ordered W0.5Mo0.5Al in P4mm
functional: PBEsol
cell volume per atom: 15.1 Å^3/atom

CGa2Nb3 in P4132
functional: PET-OMAD-S (machine-learned potential)
cell volume per atom: 14.4 Å^3/atom